hexagonal ScTiCuAl3 (space group P-6m2, No. 187), 2 + 2 superlattice; DFT (PBEsol); electronic density of states near the Fermi level (within about 0.4 eV) 0.601 states/eV per atom
rhombohedral Sc4IrNi2Zn (space group R-3m, No. 166); DFT (r2SCAN); calculated band-gap energy 0.00 eV